Simulation summary

DFT-PBEsol gives the point defect Cu_Ni in NiRuSc2 (P4/mmm, tetragonal) (1 in 8) a density of states N(E) averaged over approximately EF ± 0.4 eV of 0.464 states/eV per atom.
DFT-r2SCAN predicts that InTi4CuSe8 (I-4m2, tetragonal) has a density of states N(E) averaged over approximately EF ± 0.4 eV of 0.485 states/eV per atom, a spin polarisation of the electronic states near the Fermi level of 85.09 % and a maximum site-projected spin moment of 0.846 Bohr magnetons.
DFT-r2SCAN gives Ni6SrP2 (P4/mmm, tetragonal) a density of states N(E) averaged over approximately EF ± 0.4 eV of 0.973 states/eV per atom, a spin polarisation of the electronic states near the Fermi level of -28.69 % and a maximum site-projected spin moment of 0.783 Bohr magnetons.
r2SCAN+rVV10 gives Mo substituting for Pt in Pt2Al3 (P-3m1) (1 in 18) a density of states N(E) averaged over approximately EF ± 0.4 eV of 0.265 states/eV per atom.
DFT-HSE06 gives the point defect S_C (site 1 of 3) in TaZrCrC3 (Imm2, orthorhombic) (1 in 15) (remark: doubtful: the cell isn't fully relaxed) a density of states N(E) averaged over approximately EF ± 0.4 eV of 0.115 states/eV per atom, a spin polarisation of the electronic states near the Fermi level of -42.51 %, a net magnetic moment of the simulation cell (spin only) of 13.15 Bohr magnetons and a maximum site-projected spin moment of 2.615 Bohr magnetons.
vdW-DF3-opt2 predicts that a neutral Al-on-Nb antisite (site 4 of 5) in TiNb12Al3 (Pmmm) (32-atom cell) has a density of states N(E) averaged over approximately EF ± 0.4 eV of 1.045 states/eV per atom.
DFT-r2SCAN gives Mn substituting for Sc in Sc2IrNi3 (R-3m) (1 in 8) a density of states N(E) averaged over approximately EF ± 0.4 eV of 0.810 states/eV per atom, a spin polarisation of the electronic states near the Fermi level of -12.19 %, a net magnetic moment of the simulation cell (spin only) of 6.393 Bohr magnetons and a maximum site-projected spin moment of 4.017 Bohr magnetons.
DFT-PBEsol gives Al substituting for Si (site 1 of 4) in SnSi4Ge5 (R3m) (1 in 16) a density of states N(E) averaged over approximately EF ± 0.4 eV of 0.091 states/eV per atom.
r2SCAN+SOC gives the point defect Sn_V (site 6 of 6) in V2MgO4 (P3m1, trigonal) (1 in 12) a density of states N(E) averaged over approximately EF ± 0.4 eV of 0.388 states/eV per atom, a net magnetic moment of the simulation cell (spin only) of 21 Bohr magnetons, a maximum site-projected spin moment of 1.839 Bohr magnetons and a largest orbital moment magnitude on any atom of 0.051 Bohr magnetons.
DFT-r2SCAN gives a neutral Zn vacancy in Ag6ZnGa (P4/mmm) (32-atom cell) a density of states N(E) averaged over approximately EF ± 0.4 eV of 0.285 states/eV per atom.
optPBE-vdW gives the neutral point defect V_Ta in TaZr4N4 (I4/m, tetragonal) (36-atom cell) a density of states N(E) averaged over approximately EF ± 0.4 eV of 0.329 states/eV per atom.
DFT-r2SCAN gives the point defect Nb_Co in cubic Laves phase Co2Ti (1 in 16) a density of states N(E) averaged over approximately EF ± 0.4 eV of 1.298 states/eV per atom.
vdW-DF2 predicts that the point defect Pb_Bi in BiPd6Zr (P4/mmm, tetragonal) (1 in 4) has a density of states N(E) averaged over approximately EF ± 0.4 eV of 0.399 states/eV per atom.
HSEsol predicts that the neutral point defect Si_Sc in Sc3Si5 (P31m, trigonal) (24-atom cell) (remark: doubtful: the average over energy may be far from the value at the Fermi level itself, and can even change the other way) has a density of states N(E) averaged over approximately EF ± 0.4 eV of 0.288 states/eV per atom.
rVV10 gives vanadium on the Ta site in WTaS4 (Pmmn, orthorhombic) (1 in 4) a density of states N(E) averaged over approximately EF ± 0.4 eV of 0.486 states/eV per atom.
DFT-r2SCAN gives a neutral Si vacancy (site 5 of 5) in Ge8Si5C3 (Cm) (48-atom cell) a density of states N(E) averaged over approximately EF ± 0.4 eV of 0.191 states/eV per atom.
DFT-PBEsol gives PbMg7Ge4 (C2/m, monoclinic) (close pair) a density of states N(E) averaged over approximately EF ± 0.4 eV of 0.307 states/eV per atom.
N12 gives the neutral point defect O_i in SnSi7C2Ge6 (Imm2, orthorhombic) (32-atom cell) a density of states N(E) averaged over approximately EF ± 0.4 eV of 0.168 states/eV per atom.
r2SCAN+SOC predicts that a neutral Ga vacancy (next to 2 Ga, 6 Zn and 4 Zr) in Zr2Zn3Ga3 (Pmmm) (32-atom cell) has a density of states N(E) averaged over approximately EF ± 0.4 eV of 0.312 states/eV per atom.
DFT-r2SCAN gives the neutral point defect V_Pd in InPd2O4 (I4_1/a, tetragonal) (28-atom cell) a density of states N(E) averaged over approximately EF ± 0.4 eV of 0.596 states/eV per atom.
DFT-HSE06 gives the point defect Y_La in MnLaNP (P4/nmm, tetragonal) (1 in 8) a density of states N(E) averaged over approximately EF ± 0.4 eV of 0.114 states/eV per atom, a spin polarisation of the electronic states near the Fermi level of -4.63 %, a net magnetic moment of the simulation cell (spin only) of 15.59 Bohr magnetons and a maximum site-projected spin moment of 2.321 Bohr magnetons.
WC gives Ga4Pd3Ba (P4/mmm, tetragonal) a density of states N(E) averaged over approximately EF ± 0.4 eV of 0.461 states/eV per atom.
r2SCAN+D3(BJ) gives the neutral point defect S_Se (site 4 of 7) in Pt2Ti2SSe7 (P3m1, trigonal) (36-atom cell) a density of states N(E) averaged over approximately EF ± 0.4 eV of 0.301 states/eV per atom.
DFT-PBEsol predicts that HgMoIr2 (P4/mmm) has a density of states N(E) averaged over approximately EF ± 0.4 eV of 0.597 states/eV per atom, a GH of 99.42 GPa, a VRH Young's modulus of 262.2 GPa, an elastic stiffness c11 of 462.3 GPa, an elastic stiffness c12 of 116.0 GPa and an elastic stiffness c13 of 174.1 GPa.
DFT (LDA) predicts that the neutral point defect C_i in Al3Cu3Ni2 (P-62m, hexagonal) (24-atom cell) has a density of states N(E) averaged over approximately EF ± 0.4 eV of 0.351 states/eV per atom.
DFT-PBEsol gives the point defect Ti_Sc in Ga2CuSc (P4/mmm, tetragonal) (1 in 8) a density of states N(E) averaged over approximately EF ± 0.4 eV of 0.480 states/eV per atom.
rMS-RPBEl gives gamma-molybdenum monocarbide a density of states N(E) averaged over approximately EF ± 0.4 eV of 0.224 states/eV per atom.
BEEF-vdW predicts that the point defect Pb_Cu in Cu3AsS4 (P-43m, cubic) (1 in 12) has a density of states N(E) averaged over approximately EF ± 0.4 eV of 0.433 states/eV per atom.
DFT-r2SCAN predicts that V substituting for Ge in Hf2Ge (I4/mcm) (1 in 8) has a density of states N(E) averaged over approximately EF ± 0.4 eV of 0.667 states/eV per atom.
DFT-PBEsol predicts that the point defect Sb_Mo in vanadyl molybdate (VMoO5) (P4/n, tetragonal) (1 in 4) has a density of states N(E) averaged over approximately EF ± 0.4 eV of 0.195 states/eV per atom, a spin polarisation of the electronic states near the Fermi level of 47.83 %, a net magnetic moment of the simulation cell (spin only) of 2.995 Bohr magnetons and a maximum site-projected spin moment of 0.452 Bohr magnetons.
DFT-r2SCAN predicts that the point defect Pb_Ga in GaNi2Co5 (Amm2, orthorhombic) (1 in 4) has a density of states N(E) averaged over approximately EF ± 0.4 eV of 0.808 states/eV per atom, a spin polarisation of the electronic states near the Fermi level of -60.66 % and a maximum site-projected spin moment of 1.995 Bohr magnetons.
DFT-PBEsol gives a neutral Zr-on-Pd antisite in ZrPd2Ag (P4/mmm) (32-atom cell) a density of states N(E) averaged over approximately EF ± 0.4 eV of 0.545 states/eV per atom.